First-principles data

amorphous SiO2 with 4.1 OH per nm², MoCl5 adsorbed on a full inhibitor layer of HCOOH (bound by HCOOH + OH* → CHO2* + H2O; 4.1 per nm²), less one molecule per cell,, 1.45 nm² cell by r2SCAN+rVV10 (remark: one patch of a glass that a learned potential made; the slab has a lower form) -> minimum interatomic distance between Mo of the adsorbed molecule and O of the inhibitor layer 2.29 Å, height of the precursor's Mo relative to the undisturbed layer's topmost non-H atom -0.5 Å, Q_Bader(adsorbate) -0.05 e
clean molybdenum (110) surface, MoO2Cl2 adsorbed on a full inhibitor layer of acetic acid (bound by AcOH → C2H3O* + O* + ½ H2; 3.9 per nm²), 1.54 nm² supercell by r2SCAN+rVV10 -> minimum interatomic distance between Mo of the adsorbed molecule and O of the inhibitor layer 2.11 Å, nearest-neighbor distance from the molecule's O to surface Mo 2.07 Å, height of the precursor's Mo relative to the undisturbed layer's topmost non-H atom -0.4 Å, Q_Bader(adsorbate) -0.82 e
amorphous Si3N4, surface groups: 4.3 NH2/nm² + 4.3 NH/nm², MoCl5 adsorbed on a full inhibitor layer of acetic acid (bound by AcOH + NH2* → C2H3O2* + NH3; 4.3 per nm²), 1.16 nm² supercell by r2SCAN+rVV10 (remark: one patch of a glass that a learned potential made; the slab has a lower form) -> minimum interatomic distance between Mo of the adsorbed molecule and O of the inhibitor layer 2.23 Å, height of the precursor's Mo relative to the undisturbed layer's topmost non-H atom 2.3 Å, Q_Bader(adsorbate) -0.08 e
clean tungsten (110) surface, MoCl5 adsorbed on a full inhibitor layer of methanesulfonic acid (bound by MeSO3H → CH3SO3* + ½ H2; 6.1 per nm²), less one molecule per cell,, 1.48 nm² supercell by r2SCAN+rVV10 -> minimum interatomic distance between Mo of the adsorbed molecule and O of the inhibitor layer 2.33 Å, height of the precursor's Mo relative to the undisturbed layer's topmost non-H atom 2.1 Å, Q_Bader(adsorbate) -0.86 e